DFT results

1. tetragonal KNbF6(110) surface (P4_2/mcm, #132), terminated by F over 2 F, from the bulk band edges: r²SCAN ionization energy 9.85 eV